Simulation summary

r2SCAN meta-GGA gives an In atom (bonded to 5 O at 2.11 to 2.25 Å) in amorphous In-Ga-Zn oxide (In:Ga:Zn = 2:1:1) (defect-free, quenched sample 7) (remark: such values missed their lab check, which had only other elements; a learned potential made the glass) a quadrupole coupling C_Q of ¹¹⁵In of -173 MHz and a field-gradient asymmetry η of 0.82.
PBE0-D3(BJ)//ωB97X-D3(BJ) predicts that Cl + SiH3N(CH3)2 → HCl + SiH3N(CH2)(CH3) (abstraction, gas phase) has a reaction enthalpy at 298 K of -54.0 kJ/mol.
r2SCAN+rVV10 on r2SCAN geometries gives an extra Pb atom in fluorosilicate glass (SiOF) with 7% F (charge +1, Fermi level at mid-gap, mean over cells' lowest sites) (remark: not checked against measurements; the glass is a bond-switching model) a solution energy (against bulk Pb) of 1.38 eV and a solution energy (against a free Pb atom) of -1.72 eV.
r2SCAN+rVV10//rev-vdW-DF2 predicts that the surface step SiH3OC(CH3)(CHC(CH3)(O))* → SiH2OC(CH3)(CHC(CH3)(O))* + H* on the Rh(111) surface (remark: the same calculation in rev-vdW-DF2 missed its lab check; a lower, chelated state may have been missed; the path may rise further; the barrier may be far too high, as the path may not begin at the reactant's lowest pose; it probably has a faster way to split; only an estimate, as no saddle converged; the slab's lower magnetic state isn't used; a reactant or product has no intact minimum; further bonds break past the saddle) has an activation barrier from the adsorbed reactant of 1.24 eV.
transition-state theory on ωB97M-V//r2SCAN+rVV10 predicts that H2 adsorbed on amorphous Al2O3 with 7.2 OH per nm², carrying the product of Mo(cht)(CO)3 → Mo(cht)(CO)2* + CO (1.11 nm² surface unit cell, gas-phase pressure of 10 Pa) (remark: not checked against measurements; one patch of a glass that a learned potential made; the slab has a lower form) has a log10 of the equilibrium fractional coverage by the intact molecule, ignoring reactions (250 °C) of -7.5.
r2SCAN+rVV10 gives tBuCOOH adsorbed on bare Cu(111) (undissociated, 1.14 molecules/nm²) (remark: this method missed its lab check) an adsorption energy (negative if bound) of -0.83 eV.
r2SCAN+rVV10 gives polar o-HfO2 co-doped on the cation sublattice with Lu (3.12%) and Nb (3.12%) (σ = 0, single SQS configuration, Hf30LuNbO64) (remark: not checked against measurements) a Hill bulk modulus of 225 GPa and a Hill shear modulus of 119 GPa.
r2SCAN meta-GGA gives SiGe (F-43m) with Ga replacing 0.926% of the Si atoms (2.2×10²⁰ cm⁻³) (ordered alloy, periodically repeated neutral dopants, lattice constants fixed at the undoped r2SCAN values, no SOC) (remark: not checked against measurements) a shift of the valence band edge on doping (aligned at the host's cores) of 0.042 eV, a spectral weight kept by the valence band edge of 97 %, a share of the valence band edge on Ga of 1.4 %, a shift of the conduction band edge on doping (aligned at the host's cores) of 0.017 eV, a spectral weight kept by the conduction band edge of 99 % and a share of the conduction band edge on Ga of 0.3 %.
rev-vdW-DF2//r2SCAN+rVV10 predicts that the reaction Y* + 3 F* + 3 Al(CH3)3(g) → Y vacancy + Y(CH3)3(g) + 3 AlF(CH3)2(g) at a top Y atom (originally bonded to 3 O and 3 F) on surface-fluorinated bixbyite Y2O3(111) (F coverage: 3.1 atoms/nm²) (cell area 1.94 nm²) (remark: r2SCAN+rVV10 missed its lab check on which materials etch) has an overall reaction energy per atom removed of 9.68 eV.
PBE0-D3(BJ)/SMD//B3LYP-D4 predicts that the aqueous cleavage of the Si-H bond of SiH(SiH3)2-H (a cluster model of silicon) by acid hydrolysis with H3O⁺ (3 further explicit waters, etchant at 1 mol/L, direct path with no adduct) (remark: this method missed its lab check; probably too high, as the hydronium must stay beside the bond) has a Gibbs energy of the reactant complex relative to the separated reactants (25 °C) of 31.5 kJ/mol, a Gibbs energy of the transition state relative to the separated reactants (Si-O forms, Si-H breaks and 2 H transfers, 25 °C) of 133.5 kJ/mol and a Gibbs energy of the product complex relative to the separated reactants (25 °C) of 5.0 kJ/mol.
optB88-vdW//rev-vdW-DF2 predicts that CH3CH2CH2(ads) → CH3CHCH2(ads) + H(ads) on the Mo(321) surface (remark: the same calculation in rev-vdW-DF2 missed its lab check) has an activation barrier from the adsorbed reactant of 0.19 eV.
r2SCAN meta-GGA predicts that an O atom (bonded to 1 In and 3 Zn; 3.41 Å from the defect) at interstitial H (charge -1; as H on metal; nearest metals Zn at 1.6 Å, Zn at 1.7 Å, Ga at 2.7 Å, In at 2.9 Å and In at 3.3 Å) in melt-quenched amorphous InGaZnO4 (quench rate 3 K/ps) (remark: not checked against measurements; a learned potential made the glass; usually not the lowest form at this charge; without the cell's charged background, about 0.2 eV higher per unit of positive charge; with the core hole its sign may differ) has an initial-state O 1s binding-energy shift (relative to its element's mean in the defect-free film) of -0.09 eV and an initial-state O 1s binding-energy shift (relative to the same atom without the defect) of 0.20 eV.
GGA-PBEsol predicts that the band of the Si-H stretch of SiH bonded to three Si (3 modes per cell) at the reacting site after the step SiH2Cl2(g) → SiHCl2* + H* (at two neighbouring top atoms (bare Si and bare Si)) on otherwise H-passivated (111) surface of Si (simulation cell of 1.2 nm²) (remark: the product may have lower forms) has a mean length of the stretching bonds of 1.506 Å.
PBE0-D3(BJ)//ωB97X-D3(BJ) gives gaseous MoCp(OMe)2 (name: (cyclopentadienyl)dimethoxomolybdenum) (remark: not checked against measurements) a vertical ionization energy of 6.04 eV, an adiabatic ionization energy of 5.73 eV, an adiabatic electron affinity of 0.74 eV and an anion vertical detachment energy of 0.96 eV.
HISS gives a substitutional H on an O site in amorphous indium zinc oxide (In/Zn = 5/1) (E_F − E_CBM = 0, vs. ½O2 and ½H2) (remark: a learned potential made the glass; not checked against measurements; some of its traps are shallow in r2SCAN, and may ionise in a larger cell) a standard deviation over sites of the formation energy (charge -1) of 0.65 eV.
r2SCAN+rVV10 predicts that wurtzite GaN with 41.7% Sc on the cation sublattice ((0001) film, -3% epitaxial strain, one Ga28Sc20N48 SQS supercell, single-domain state) (remark: not checked against measurements) has a piezoelectric constant e33 of 0.92 C/m², a piezoelectric constant e31 of -0.65 C/m², a piezoelectric constant e15 of -0.45 C/m² and a piezoelectric constant e31,f of a clamped film of -1.09 C/m².
r2SCAN+rVV10 predicts that SiH2Cl2 adsorption on the pristine TiN(111) slab with Ti termination (undissociated, 1.08 molecules/nm²) (remark: the slab's magnetism is unchecked; the slab's magnetism is probably much exaggerated; at best metastable, as a reacted form is lower in r2SCAN+rVV10) has a net Bader charge on the adsorbate of -1.57 e, a work function change on adsorption of 0.18 eV and a magnitude of the adsorbate's Hirshfeld spin moment of 0.20 μB.
r2SCAN meta-GGA predicts that a Ca_Si center in 4H-carborundum (quasi-cubic Si site, spin moment 1 μB in charge state -1 and 0 μB in charge state -2) (remark: this method missed its lab check) has a transition level above valence band (-1/-2) of 1.27 eV and a transition level below conduction band (-1/-2) of 1.34 eV.
BEEF-vdW on rev-vdW-DF2 geometries predicts that an ordered monolayer of the thiol C8H18S (R-SH → RS* + H*, R = octyl, H* on a surface anion) on pristine (111) face of Cu2O (packing density 4.84 molecules/nm², 3 per supercell) (remark: this kind of calculation missed its lab check; such changes were mostly too negative; a non-stoichiometric surface may be more stable; the molecules pull a cation off the surface, and may etch it) has a change in work function on coating (the step in the vacuum level, with no band bending) of -1.48 eV.
RPBE ΔSCF on r2SCAN+rVV10 geometries gives a Ru atom (in C14H17Ru; bonded to 10 C) of the adsorbed product of the step Ru(EtCp)2 → C14H17Ru* + H* (Ru(EtCp)2 dissociates at a C-H bond of an ethyl's CH3) on bare Ir(111) (coverage 0.98 per nm²) (remark: its lab check passed, but had no case like this; its calibration, in a metal, may not carry over; the product may have lower forms; a charge-transfer final state, so the main line may lie higher; less sure for a transition metal in a compound) a core-level Ru 3d5/2 binding energy (from the Fermi level, calibrated to one measured line) of 280.13 eV.
r2SCAN+rVV10 predicts that an antiparallel bilayer of boron phosphide on WS2 in AbA Ba stacking (sites lettered from the bottom, anions in capitals, strained to a common lattice) (remark: not checked against measurements) has an interlayer spacing between the facing atomic planes of 3.558 Å, an electrostatic potential step (vacuum above minus below) of 68.3 mV, an interlayer shear mode of rigid layers of 10.9 cm-1, an interlayer breathing mode of rigid layers of 50.7 cm-1 and an electron transfer from the lower layer to the upper of -3.85 ×10¹² cm⁻².
LAK on r2SCAN geometries predicts that an O atom (bonded to 2 Ga and 2 Zn; 2.78 Å from the defect) at interstitial H (charge -1; as a hydroxyl; nearest metals Zn at 2.5 Å, Zn at 2.6 Å, Zn at 2.7 Å, Ga at 2.8 Å and Ga at 2.8 Å) in a-InGaZnO (In:Ga:Zn = 1:3:6) (remark: such values missed their lab check; a learned potential made the glass; metals trap two of the electrons, and in HSE06 such forms are almost never as stable as charge +1) has a quadrupole coupling C_Q of ¹⁷O of -2.80 MHz.
ωB97X-D3(BJ) predicts that the transition state of the gas-phase ligand exchange MoOCl4 + Al(C2H5)3 → MoO(C2H5)Cl3 + Al(C2H5)2Cl (singlet path) has a magnitude of the imaginary frequency of 90 cm-1 and a total Hirshfeld charge on the first reactant's atoms of -0.01 e.
ωB97X-D3(BJ) gives gaseous ZnMe(iPr)⁺ (doublet, cation of: isopropyl(methyl)zinc) a Hirshfeld charge on the Zn atom of 0.62 e, a Hirshfeld charge on the methyl ligand of -0.01 e, a Hirshfeld charge on the isopropyl ligand of 0.39 e, a Hirshfeld spin population on the Zn atom of 0.12, a Hirshfeld spin population on the methyl ligand of 0.15 and a Hirshfeld spin population on the isopropyl ligand of 0.73.
r2SCAN meta-GGA gives an O vacancy near the interface of SiO2 on 4H-SiC(11-20) (2.0 Å into the amorphous SiO2 from interface 1, at a site bonded to 2 Si, Fermi level at the VBM of 4H-SiC, against O2 molecules) (remark: one site in one model; the carrier is trapped on other atoms nearby; not checked against measurements) a formation energy (charge -1) of 8.20 eV.
one-shot HSE06 on r2SCAN+rVV10 orbitals and geometries predicts that a free-standing ZrO2 slab (parent phase: non-polar orthorhombic Pbcn, orientation: (110), cation layers: 4) (indexing cell: 5.0 × 5.6 × 5.2 Å, adsorbates: none) (remark: not checked against measurements; the Pbcn crystal isn't quite a minimum; it may have no barrier to the lower form; only metastable; the k-mesh can miss a band edge) has an ionisation energy (mean of both faces) of 6.95 eV, an electron affinity (mean of both faces) of 1.54 eV and a calculated band gap (counting any surface states) of 5.41 eV.
transition-state theory on r2SCAN+rVV10 gives the reaction N-H* + TiBr4 → N-TiBr3* + HBr on amorphous Si3N4 with surface densities of 4.3 NH2 and 4.3 NH per nm² (1.16 nm² surface unit cell, gas-phase pressure of 10 Pa) (remark: this method missed its lab check on sticking probabilities; includes a surface proton's move; its edge-sharing tetrahedra may be unusually reactive; one patch of a glass that a learned potential made; the saddle may be that of another motion; the slab has a lower form) a Arrhenius activation energy of the reaction from the adsorbed state (250 °C) of 1.16 eV, a log10 of the prefactor of the reaction from the adsorbed state in s⁻¹ (250 °C) of 13.0 and a log10 of the rate constant of the reaction from the adsorbed state in s⁻¹ (250 °C) of 1.9.
HSE06 ΔSCF on r2SCAN+rVV10 geometries gives an N atom (in a molecule with no bond to the surface; bonded to 3 C; accepting an H bond from O) of intact adsorbed NMe3 on α-cristobalite SiO2(101) with 4.9 single silanols per nm² (coverage 0.61 per nm²) (remark: not checked against measurements) a core-level N 1s binding-energy shift (relative to N bonded to 3 C in gaseous NMe3) of 0.86 eV.
r2SCAN meta-GGA gives Lu-doped rocksalt Al0.75Sc0.25N with 12.5% of the cation sites substituted (σ = 0, single SQS configuration, Al30Sc12Lu6N48) (remark: not checked against measurements) a lattice constant a of 4.283 Å.
ωB97X-D3(BJ) predicts that the vapor-phase exchange reaction of AlCl3 with SiH3N(CH3)2 yielding Al(N(CH3)2)Cl2 and SiH3Cl has a Al-Cl distance (reacting bond in the first reactant) of 2.07 Å, a Al-Cl Mayer bond order (reacting bond in the first reactant) of 1.27, a Hirshfeld charge on the Al in the first reactant of 0.54 e, a Si-N distance (reacting bond in the second reactant) of 1.72 Å, a Si-N Mayer bond order (reacting bond in the second reactant) of 1.11 and a Hirshfeld charge on the Si in the second reactant of 0.34 e.
r2SCAN+rVV10 gives wurtzite AlN with 33.3% Sb on the cation sublattice (σ = 0, single SQS configuration, Al32Sb16N48) (remark: the gap is narrow, which makes responses unsure; linear only in small fields) a static permittivity perpendicular to c (at fixed strain) of 25.22 and a static permittivity along c (at fixed strain) of 28.16.
harmonic transition-state theory on r2SCAN+rVV10//rev-vdW-DF2 gives the reaction AlH(Cp)* → AlH* + (Cp)* on Al/Rh-terminated RhAl(110) (remark: the same calculation in rev-vdW-DF2 missed its lab check on barriers) a log10 of the forward rate constant in s⁻¹ (200 °C) of 9.7, a log10 of the forward rate constant in s⁻¹ (300 °C) of 10.3, a log10 of the forward rate constant in s⁻¹ (400 °C) of 10.8 and a log10 of the backward rate constant in s⁻¹ (300 °C, per site at unit coverages) of 10.6.